r2SCAN predicts that a-Al0.57La0.36Hf0.07O1.54 (remark: a learned potential made the glass) has a static dielectric constant of 15.0. r2SCAN+rVV10 gives a-Sn0.29Hf0.27In0.24Ga0.2O1.78 (remark: a learned potential made the glass) a density of 7.231 g/cm³, a Young's modulus of 130 GPa, a mean coordination of the cations of 5.73, a mean bond length of 2.073 Å and a formation energy of -2.37 eV/atom. r2SCAN with HSE06's shift predicts that a-Si0.88Li0.12O1.82 (remark: a learned potential made the glass) has a computed Tauc gap of 7.45 eV and a refractive index at 633 nm of 1.492. r2SCAN+rVV10 gives a-Ge0.5Si0.14Te0.15Se0.21 (remark: a learned potential made the glass) a density of 4.772 g/cm³, a Young's modulus of 44.8 GPa, a mean coordination of 3.29, a mean bond length of 2.488 Å and a formation energy of 0.00949 eV/atom. r2SCAN with HSE06's shift predicts that amorphous Sb27Ge17Te50Se6 (remark: a learned potential made the glass) has a refractive index at 1550 nm of 4.561. r2SCAN predicts that a-Hf0.27Ta0.27La0.22Te0.24O2.02 (remark: a learned potential made the glass) has a static dielectric constant of 18.4. r2SCAN predicts that a-Ga0.25Ge0.3Te0.45 (remark: a learned potential made the glass) has a static dielectric constant of 20.1. r2SCAN+rVV10 predicts that amorphous Sn52Al30In18 oxide (remark: a learned potential made the glass) has a density of 5.875 g/cm³, a Young's modulus of 135 GPa, a mean coordination of the cations of 5.48, a mean bond length of 2.019 Å and a formation energy of -2.15 eV/atom. r2SCAN with HSE06's shift gives a-Ge0.21Sb0.2Te0.59 (remark: a learned potential made the glass) a refractive index at 1550 nm of 4.852. r2SCAN+rVV10 predicts that amorphous Al72Si28 oxide (remark: a learned potential made the glass) has a density of 2.944 g/cm³, a Young's modulus of 129 GPa, a mean coordination of the cations of 4.43, a mean bond length of 1.766 Å and a formation energy of -3.11 eV/atom. r2SCAN gives amorphous Al53B28Na14Sr5 oxide (remark: a learned potential made the glass) a static dielectric constant of 6.49. r2SCAN+rVV10 gives amorphous Zn63In24Ga13 oxide (remark: a learned potential made the glass) a density of 5.875 g/cm³, a Young's modulus of 97.4 GPa, a mean coordination of the cations of 4.51, a mean bond length of 2.022 Å and a formation energy of -1.66 eV/atom. r2SCAN+rVV10 predicts that a-Ta0.63Ti0.31Al0.06O2.29 (remark: a learned potential made the glass) has a density of 6.439 g/cm³, a Young's modulus of 99.2 GPa, a mean coordination of the cations of 5.51, a mean bond length of 1.937 Å and a formation energy of -3.10 eV/atom. r2SCAN predicts that a-Ga0.95Ge0.05O1.52 (remark: a learned potential made the glass) has a static dielectric constant of 11.2. a learned potential predicts that a-Si0.41La0.39Al0.2O1.71 has a density of 4.169 g/cm³, a number density of 69.05 atoms/nm³ and a mean coordination of the cations of 5.299. r2SCAN predicts that a-Ge0.15As0.5Se0.35 (remark: a learned potential made the glass) has a static dielectric constant of 12.7. r2SCAN with HSE06's shift predicts that a-Ge0.25As0.14Te0.06Se0.55 (remark: a learned potential made the glass; this method failed a lab check: Tauc gap, between like materials) has a computed Tauc gap of 1.35 eV. r2SCAN predicts that a-Ge0.21As0.09Te0.09Se0.61 (remark: a learned potential made the glass) has a static dielectric constant of 9.55. r2SCAN+rVV10 predicts that amorphous As13Ga13Ge5Te69 (remark: a learned potential made the glass) has a density of 5.400 g/cm³, a Young's modulus of 20.7 GPa, a mean coordination of 2.71, a mean bond length of 2.687 Å and a formation energy of -0.0277 eV/atom. r2SCAN predicts that amorphous silicon boron oxynitride (B/(Si+B) = 0.27, N/(N+O) = 0.64) (remark: a learned potential made the glass) has a static dielectric constant of 6.00. r2SCAN gives a-Sn0.31Si0.3In0.21Zn0.18O1.71 (remark: a learned potential made the glass) a static dielectric constant of 11.2. r2SCAN with HSE06's shift predicts that amorphous As40Sb11Se49 (remark: a learned potential made the glass; this method failed a lab check: Tauc gap, between like materials) has a computed Tauc gap of 1.27 eV. r2SCAN gives amorphous Si50B39Ba11 oxide (remark: a learned potential made the glass) a static dielectric constant of 5.05. r2SCAN gives a-Zr0.55Ti0.25Hf0.2O2 (remark: a learned potential made the glass) a static dielectric constant of 24.0.